First-principles data

[transition-state theory on r2SCAN+rVV10] amorphous SiO2 with 4.1 OH per nm², (1,3-cyclohexadiene)(p-cymene)ruthenium adsorbed on a full inhibitor layer of acetic acid (bound by AcOH + OH* → C2H3O2* + H2O; 3.4 per nm²), less one molecule per cell,, 1.45 nm² cell (remark: not checked against measurements; one patch of a glass that a learned potential made; the slab has a lower form; with estimated vibrations): Arrhenius activation energy of molecular desorption (250 °C) = 0.81 eV, log10 of the prefactor of molecular desorption in s⁻¹ (250 °C) = 18.9, log10 of the rate constant of molecular desorption in s⁻¹ (150 °C) = 9.2, log10 of the rate constant of molecular desorption in s⁻¹ (250 °C) = 11.1, log10 of the rate constant of molecular desorption in s⁻¹ (350 °C) = 12.3